DFT results

| Formula | Symmetry | System | Theory | Remark | Result | experimental value |
|---|---|---|---|---|---|---|
| iPrOH adsorbed on bare C54-TiSi2(001) | - | coverage 0.64 per nm², intact | r2SCAN+rVV10 | the thin slab distorts; the surface is metastable, as it has a lower form | substrate deformation energy E_def,sub 0.06 eV; ΔE_def of the adsorbate 0.05 eV; interaction energy of the deformed adsorbate and surface -1.42 eV; non-local van der Waals contribution to the adsorption energy -0.28 eV | - |
| amorphous InGaZnO4 of low density (4.75 g/cm³) | - | O atom (neighbours Zn at 1.89 Å (which has 3 O), Ga at 1.92 Å (4 O), Ga at 2.13 Å (5 O), In at 2.22 Å (5 O); 1.81 Å from the defect) at an O vacancy (charge +2; the missing O was bonded to 1 In, 1 Ga and 2 Zn; nearest metals Zn at 2.0 Å, Ga at 2.1 Å, Zn at 2.1 Å, In at 2.9 Å and Zn at 3.1 Å), 1 eV broadening, energy scale calibrated to ZnO's measured peak | LAK with a full core hole on r2SCAN geometries | such values missed their lab check; a learned potential made the glass | O K-edge XANES peak energy (peak 5 of 5) 545.0 eV | - |
| pair of bare Ru(0001) and, as its reference, amorphous SiO2 with 4.1 OH/nm² | - | initial uptake of bis(2,4-dimethylpentadienyl)ruthenium after the inhibitor acetylacetone (enol) (100 Pa; a full layer wherever it stays), precursor at 10 Pa | transition-state theory on optB88-vdW//r2SCAN+rVV10 (no better than guessing on published processes) | r2SCAN+rVV10 missed its lab check on sticking probabilities; first steps on ideal surfaces, not a film's selectivity; one patch of a glass that a learned potential made; the limits are for a further step that takes 1 s or no time; the slab has a lower form; this approach missed its lab check on selectivity; uptake on Ru(0001) may be too high; uptake on SiO2 is rough | lower bound on the base-10 logarithm of the uptake rate on Ru(0001) relative to SiO2 at 150 °C -6.8; upper limit of the log10 uptake-rate ratio Ru(0001)/SiO2 at 150 °C -0.8 | - |
| bcc Mo Σ3[1-10](77-2)/(1 1 10) ATGB | - | - | r2SCAN meta-GGA | not checked against measurements | separation energy 5.11 J m⁻² | - |
| aq. reaction producing CH3COOH + Ge(OH)(GeH3)3 from CH3C(O)OOH + GeH(GeH3)3 | - | undissociated molecules at 1 mol/L in pure water, no explicit solvent | LC-ωPBE-D3(BJ)/SMD//B3LYP-D4 | checked against only a few measurements | G(products) − G(reactants) at 25 °C -352.5 kJ mol⁻¹ | - |
| Al3Li | Pm-3m | interstitial O | r2SCAN + defect scattering theory | not checked against measurements | residual resistivity increase per at.% of defects, dilute limit 7.19 μΩ cm per at.% | - |
| gas-phase reaction IrF6 → IrF5 + F | - | - | optB88-vdW//PBE0-D3(BJ) | not checked against measurements | molar reaction enthalpy at 298 K 371.8 kJ mol⁻¹ | - |
| amorphous MoO3 with 4.1 × 10¹⁴ OH/cm² (model of Mo native oxide) | - | reaction O-H* + Ru(C6H6)(chd) → O-Ru(chd)(C6H6·H)* (Ru(C6H6)(chd) = (benzene)(1,3-cyclohexadiene)ruthenium), 1.46 nm² cell, gas at 10 Pa | transition-state theory on HSE06-D3(BJ)//r2SCAN+rVV10 | r2SCAN+rVV10 missed its lab check on sticking probabilities; a lower path may exist; from a constrained structure, not a true saddle; its electronic state is in doubt; one patch of a glass that a learned potential made; the product can fall back, so it assumes a further step that takes 1 s; with estimated vibrations | log10 of the net rate per site in s⁻¹ at 150 °C, for this reaction in the absence of competing ones -15.6; log10 of the net rate per site in s⁻¹ at 250 °C, for this reaction in the absence of competing ones -10.5; log10 of the net rate per site in s⁻¹ at 350 °C, for this reaction in the absence of competing ones -8.9; log10 of the net rate per site in s⁻¹ at 450 °C, for this reaction in the absence of competing ones -8.0 | - |
| 5-layer MoS2 with AbA CaC AcA CbC BcB stacking | - | sites lettered from the bottom, anions in capitals | r2SCAN+rVV10 | - | lattice const. (fixed to the 1L value) 3.171 Å | - |
| gas-phase dissociative electron attachment e⁻ + Mg(NMe2)(OH) → Mg(NMe2) + OH⁻ | - | - | B2GP-PLYP-D3(BJ)//ωB97X-D3(BJ) | not checked against measurements | thermochemical threshold at 0 K 2.89 eV | - |
| L12 Al3Lu | Pm-3m, No. 221 | r2SCAN structure | HSE06 hybrid DFT | - | mean Fermi velocity v_F 11.3 ×10⁵ m/s | - |
| amorphous Si3N4 with NH2 and NH surface densities of 4.3 and 4.3 nm⁻² | - | etch step (*N)SiF3 + H2O(g) → *NH + SiF3(OH)(g) (H2O breaking the last Si-N back bond; once the site has reacted with 2 HF; the site also has a dative bond to *NH2), at the Si that starts bonded to F at 1.61, F at 1.61, F at 1.63, N at 1.73 and N at 2.15 Å, whose 1.73 Å bond breaks, 1.16 nm² cell | r2SCAN+rVV10 | not checked against measurements; one patch of a glass that a learned potential made; one site of one small amorphous model; the surface is metastable, as it has a lower form | binding energy of the reactant to the surface (negative if bound) -0.46 eV | - |
| B1 LuS | - | - | r2SCAN meta-GGA | - | cell parameter a 5.361 Å | a = 5.35 Å (cubic) |
| Ti2GeC MAX phase | - | - | r2SCAN + Boltzmann transport with electron-phonon scattering | this method missed its lab check | ρ_a(295 K), phonon-limited 17.0 μΩ-cm; electron-phonon resistivity at 295 K along [001] 22.6 μΩ-cm; electron-phonon resistivity ρ_e-ph at 295 K (inverse of the orientationally averaged conductivity) 18.5 μΩ-cm; EMFP at 295 K (ρλ product / phonon-limited resistivity) 6.75 nm | - |
| a-SiO2 with OH coverage of 4.1 nm⁻² | - | C atom (in C4H12NSi; bonded to 3 H and C; one of 3 alike) of the adsorbed product of the step O-H* + SiH2(NHtBu)2 → O-SiH2(NHtBu)* + tBuNH2, coverage 0.69 per nm² | r2SCAN on r2SCAN+rVV10 geometries | one small patch, and a learned potential made the glass; the surface is metastable, as it has a lower form; the product may have lower forms | atoms-in-molecules (AIM) charge on C in the ground state 0.04 e; Bader atomic charge q(C) in the core-hole final state, hole charge counted -1.11 e; Bader electron gain ΔN of the adsorbate in response to core ionization (overestimates the transferred charge) 0.06; range of initial-state C 1s core-level shifts among like atoms (max − min) 0.22 eV | - |
| cyclo[CH2CH2CHCHCH] adsorbed on Si-terminated NbSi2(10-12) | - | - | optB88-vdW//rev-vdW-DF2 | the same calculation in rev-vdW-DF2 missed its lab check | formation energy relative to CH4(g) and H2(g) 4.13 eV | - |
| La7Pd3 | P63mc | r2SCAN structure | HSE06 + Boltzmann transport with a constant mean free path | not checked against measurements | orbital magnetoresistance with the field perpendicular to the current (three-axis average, field × mean free path = 100 T nm) 4.2 %; orbital magnetoresistance with the field perpendicular to the current (three-axis average, field × mean free path = 1000 T nm) 120 %; orbital magnetoresistance with field parallel to current (average of three axes, B times mean free path = 100 T nm) 2.0 %; orbital magnetoresistance with field parallel to current (average of three axes, B times mean free path = 1000 T nm) 38 % | - |
| polar o-phase (Pca21) HfO2 (010) film with 6 layers of metal ions and vacuum on both sides | - | polar axis c, bare | r2SCAN on r2SCAN+rVV10 geometries | not checked against measurements | surface energy γ (mean of both faces) 2.1 J m⁻²; E − E(bulk monoclinic P21/c) 631.3 meV per cation; energy of the uncleaved crystal above the bulk monoclinic phase (space group P21/c) 61.7 meV per cation; size of the vacuum-level shift from one face to the other 0.00 eV | - |
| hexagonal GaN | - | nickel at the gallium position (NiGa), charge 0, spin 3/2, about C3v symmetry, nucleus: Ni with 4 N at 1.94 to 1.95 Å, part of the defect and with the most spin | DD-PBE0 on HSE06 geometries | not checked against measurements | nickel-61 quadrupolar coupling constant C_Q -0.43 MHz | - |
| an O vacancy near the interface of amorphous Al2O3 on amorphous InGaZnO4 | - | 1.5 Å into the amorphous InGaZnO4 from interface 1, at a site bonded to 1 Ga + 2 In | HSE06 hybrid DFT | one site in one model; one charge is only metastable; the glass itself may hold the carrier; a nearby site is lower; a lower state of another sort isn't counted; the carrier is trapped on other atoms nearby; a lower structure may be missing; this method missed its lab check | E(+2/0) − E_V, with E_V of amorphous Al2O3 2.26 eV; thermodynamic transition level (+2/0), energy below the conduction band minimum of amorphous Al2O3 3.18 eV | - |
| hcp Ru(0001)/ThSi2-type LaSi2(100) interface | - | listed from the bottom up, matched at 30:3 surface cells, strained by up to 1.5%, each crystal's close-packed rows turned from the last one's by 26° | r2SCAN meta-GGA | an idealized interface | Bader charge transfer per unit area, bottom Ru (positive when this Ru donates electrons) -4.1 e/nm²; net Bader charge per unit area of the upper LaSi2 4.1 e/nm² | - |
| interstitial fluorine just below the Al/Ni-terminated (110) surface of NiAl | - | 1.4 F atoms/nm², most stable site 2.15 to 4.3 Å deep | rev-vdW-DF2 | this method missed its lab check on pure metals; reference state: has an imaginary mode, so a lower structure may lie near | energy referenced to fluorine adsorbed on the surface 3.38 eV | - |
| beta-Ga2O3 | C2/m | interstitial Cu | HSE06 hybrid DFT | a lower state may be missing; this method missed its lab check | q_min (lowest stable charge state) 0.00 e | - |
| gaseous HfCl2I | - | name: dichloroiodohafnium | binary-encounter-Bethe (BEB) theory on Hartree-Fock orbitals with an ωB97M-V threshold | not checked against measurements; Hartree-Fock's electronic state may differ from DFT's | electron collisional ionisation rate coefficient in a Maxwellian plasma with kT_e = 2 eV 5.9e-16 m³/s; electron collisional ionisation rate coefficient in a Maxwellian plasma with kT_e = 3 eV 4.3e-15 m³/s; electron collisional ionisation rate coefficient in a Maxwellian plasma with kT_e = 5 eV 2.6e-14 m³/s; electron collisional ionisation rate coefficient in a Maxwellian plasma with kT_e = 10 eV 1.2e-13 m³/s | - |
| amorphous In-Ga-Zn-O (In:Ga:Zn = 4:1:1) | - | O atom (bonded to 3 In and 1 Zn; 2.50 Å from the defect) at an O vacancy (charge 0; the missing O was bonded to 3 In and 1 Zn; nearest metals Zn at 1.9 Å, In at 2.0 Å, In at 2.1 Å, In at 2.3 Å and In at 3.7 Å) | r2SCAN meta-GGA | not checked against measurements; a learned potential made the glass; it may ionize in a larger cell; with the core hole its sign may differ | initial-state O 1s core-level shift (CLS) from the mean O binding energy in the defect-free film 0.22 eV; ΔE_B(O 1s, initial state) with respect to the same site in the defect-free cell 0.38 eV | - |
| OH at the Se site of a free-standing CdI2-type (1T) ZrSe2 monolayer | - | - | r2SCAN+rVV10+SOC | such values missed their lab check | transition level ε(+1/-1) measured from the VBM 0.53 eV; transition level ε(+1/-1) measured down from the CBM 0.16 eV; ε(+1/-1) vs. vacuum -5.30 eV | - |
| PtAl2 | Fm-3m, No. 225 | off-center substitutional N at the Pt site | PBEsol + defect scattering theory | not checked against measurements | residual resistivity increase per at.% of defects, dilute limit 13.9 μΩ cm per at.% | - |
| the gas-phase reaction MgCl(NH2) → MgCl + NH2 | - | - | a collision-limit estimate on ωB97M-V//PBE0-D3(BJ) | not checked against measurements | upper-limit estimate of log10(k_∞ / s⁻¹) at T = 200 °C -21.8; upper-limit estimate of log10(k_∞ / s⁻¹) at T = 300 °C -15.0; upper-limit estimate of log10(k_∞ / s⁻¹) at T = 400 °C -10.3 | - |
| HCOOH adsorbed on the W(110) surface | - | - | r2SCAN+rVV10//rev-vdW-DF2 | the same calculation in rev-vdW-DF2 missed its lab check on binding energies | harmonic ΔG_ads at 200 °C, 10 Pa -0.77 eV; harmonic ΔG_ads at 300 °C, 10 Pa -0.49 eV; harmonic ΔG_ads at 400 °C, 10 Pa -0.22 eV | - |
| N2H4(ad) → NH2NH(ad) + H(ad) on EtCp/Ru(0001) (EtCp precoverage 1.3 × 10¹⁴ cm⁻²) | - | 1.59 nm² cell | rev-vdW-DF2 | - | N-H bond length in the transition state (breaking bond) 1.51 Å; imaginary frequency of the transition state (magnitude, rigid slab) 1202 cm^-1; net Bader charge of the adsorbate at the transition state -0.20 e; ZPE correction to the forward barrier -0.26 eV | - |
| cod adsorbed on Cu(111) | - | cod: 1,5-cyclooctadiene | RPBE//rev-vdW-DF2 | the same calculation in rev-vdW-DF2 missed its lab check | ΔE_ads (negative for stable adsorption) 0.47 eV; formation energy relative to CH4(g) and H2(g) 9.77 eV | - |
| thermal Ir ALD on Ir(111) using CpIr(CO)2 followed by H2O | - | doses: 10 Pa for 2 s then 100 Pa for 10 s, with 5 s purges | a mean-field microkinetic model on optB88-vdW//rev-vdW-DF2 (worse than guessing on published processes) | this model missed its lab check; the precursor already loosens a ligand as it lands; the model has no sink for the precursor's carbon, so any that stays limits growth; no growth of Ir, with solid C favoured; that may be false, as this functional puts deposition too far uphill | net growth per cycle (GPC) of Ir at 100 °C 0.00 atoms/nm²; net growth per cycle (GPC) of Ir at 200 °C 0.00 atoms/nm²; net growth per cycle (GPC) of Ir at 300 °C 0.00 atoms/nm²; net growth per cycle (GPC) of Ir at 400 °C 0.00 atoms/nm² | - |